| formula | system | theory | remark | result |
|---|---|---|---|---|
| hydrogen interstitial (H_i) in amorphous In-Zn oxide with In:Zn = 1:5 | sample-averaged, EF = CBM, ½H2 reference | HSE06 | a learned potential made the glass; not checked against measurements | formation energy at the most stable site in charge state +1 -1.13 eV; formation energy E_f at the most favorable site for charge -1, with the -1 state restricted to the hydride 0.71 eV |
| H_i in a-In-Ga-Zn-O (In:Ga:Zn = 1:4:1) | sample #1 (174 atoms), Fermi level at the CBM, relative to ½H2 | HISS | a learned potential made the glass; not checked against measurements | formation energy at the most stable site in charge state +1 -0.41 eV; formation energy E_f at the most favorable site for charge -1, with the -1 state restricted to the hydride -0.58 eV |
| H at an interstitial site in low-density amorphous InGaZnO4, ρ = 5.24 g cm⁻³ | sample #4 (168 atoms), Fermi level at the CBM, relative to ½H2 | HSE06 (relaxed in HSE06) | a learned potential made the glass; not checked against measurements | formation energy at the most stable site in charge state +1 -0.94 eV; formation energy E_f at the most favorable site for charge -1, with the -1 state restricted to the hydride 0.38 eV; energy of formation at the most favourable site as a hydroxyl group with two neighbouring trapped electrons (charge -1) -0.44 eV |
| H_i in a-In-Ga-Zn-O (In:Ga:Zn = 2:1:3) | sample #2 (162 atoms), Fermi level at the CBM, relative to ½H2 | HISS | a learned potential made the glass; not checked against measurements; includes a lasting rearrangement of the glass | energy of formation at the most favourable site as a hydroxyl group with two neighbouring trapped electrons (charge -1) -0.05 eV |
| hydrogen interstitial (H_i) in amorphous In-Zn oxide with In:Zn = 1:2 | sample #2 (156 atoms), Fermi level at the CBM, relative to ½H2 | HSE06 (relaxed in HSE06) | a learned potential made the glass; not checked against measurements | formation energy E_f at the most favorable site for charge -1, with the -1 state restricted to the hydride 0.87 eV; energy of formation at the most favourable site as a hydroxyl group with two neighbouring trapped electrons (charge -1) 0.12 eV |
| interstitial H in amorphous Ga-Zn oxide (Ga:Zn = 5:1) | 174-atom sample no. 2, Fermi level at the conduction band minimum, against ½H2 | HSE06 (relaxed in HSE06) | a learned potential made the glass; not checked against measurements | formation energy at the most stable site in charge state +1 0.02 eV; formation energy E_f at the most favorable site for charge -1, with the -1 state restricted to the hydride 0.20 eV |
| H_i in a-In-Ga-Zn-O (In:Ga:Zn = 10:1:1) | sample #5 (177 atoms), Fermi level at the CBM, relative to ½H2 | HSE06 (relaxed in HSE06) | a learned potential made the glass; not checked against measurements; includes a lasting rearrangement of the glass | energy of formation at the most favourable site as a hydroxyl group with two neighbouring trapped electrons (charge -1) 0.26 eV |
| interstitial H in amorphous In-Ga-Zn oxide (In:Ga:Zn = 4:1:1) | 174-atom sample no. 5, Fermi level at the conduction band minimum, against ½H2 | DD-PBE0 | a learned potential made the glass; not checked against measurements; corrected for the glass's own relaxation | formation energy at the most stable site in charge state +1 -0.87 eV |
| H_i in a-In-Ga-Zn-O (In:Ga:Zn = 1:3:6) | sample-averaged, EF = CBM, ½H2 reference | r²SCAN | a learned potential made the glass; not checked against measurements | formation energy at the most stable site in charge state +1 -0.95 eV; formation energy E_f at the most favorable site for charge -1, with the -1 state restricted to the hydride 0.47 eV |
| oxygen vacancy (V_O) in amorphous gallium zinc oxide with Ga:Zn = 1:2 | sample #2 (156 atoms), Fermi level at the CBM, relative to ½O2 | r²SCAN | a learned potential made the glass; not checked against measurements; corrected for the glass's own relaxation | formation energy at the most stable site in charge state 0 3.17 eV |
| hydrogen interstitial (H_i) in amorphous In-Zn oxide with In:Zn = 5:1 | sample #1 (174 atoms), Fermi level at the CBM, relative to ½H2 | r²SCAN | a learned potential made the glass; not checked against measurements | formation energy at the most stable site in charge state +1 -1.68 eV; formation energy E_f at the most favorable site for charge -1, with the -1 state restricted to the hydride 1.03 eV |
| hydrogen interstitial (H_i) in amorphous In-Ga oxide with In:Ga = 1:5 | sample #7 (180 atoms), Fermi level at the CBM, relative to ½H2 | DD-PBE0 | a learned potential made the glass; not checked against measurements; includes a lasting rearrangement of the glass | energy of formation at the most favourable site as a hydroxyl group with two neighbouring trapped electrons (charge -1) -0.25 eV |